Computed values

SiO₂(110) [I4̄2d] with a cubic ZnSe(100) overlayer
functional: r²SCAN+rVV10 with HSE06 band edges
valence band offset ΔEv (positive if lower in SiO₂): 3.00 eV
conduction band offset ΔEc (positive if lower in SiO₂): -2.49 eV

P-3m1 Ho2O2Se(0001) on Pm-3m KHgF3(100)
functional: r²SCAN+rVV10 with HSE06 band edges
remark: 4f levels left out
valence band offset ΔEv (positive if lower in KHgF₃): 1.86 eV
conduction band offset ΔEc (positive if lower in KHgF₃): 2.66 eV

GaN covered by a-Al₀.₆Si₀.₄N₁.₁₃
functional: r2SCAN
remark: a learned potential made the glass
gate insulator density ρ_ins: 2.848 g/cm^3
optical dielectric constant of the insulator: 4.014

Al(001)/SiC(110) (zinc blende type) interface
functional: r²SCAN+rVV10
interface distance d_int: 1.98 Å

Zn/InGaP₂(001) metal-semiconductor junction
functional: r²SCAN with HSE06 band edges
remark: this method failed a lab check: a barrier's change between two contacts on one III–V crystal; this method failed a lab check: a barrier's change between two nitrides or other such compounds on Si or Ge
n-type Schottky barrier height: 0.89 eV
p-type Schottky barrier height: 0.84 eV

film of hexagonal V₂AlC(101̄0) on cubic SrS(100)
functional: r²SCAN+rVV10 with HSE06 band edges
remark: this method failed a lab check: a barrier's change between two metals on one substrate
n-type Schottky barrier height: 0.64 eV
p-type Schottky barrier height: 2.77 eV

cubic YSb(100) on rock-salt MgO(100)
functional: r²SCAN+rVV10
minimum atom–atom distance between film and substrate: 2.26 Å
interfacial dipole shift: 1.06 eV

monoclinic Sb₂AsS₂(201̄) with an orthorhombic Sr₂Ta₂O₇(010) overlayer
functional: r²SCAN+rVV10 with HSE06 band edges
valence band offset ΔEv (positive if lower in Sb₂AsS₂): -2.57 eV
conduction band offset ΔEc (positive if lower in Sb₂AsS₂): 1.18 eV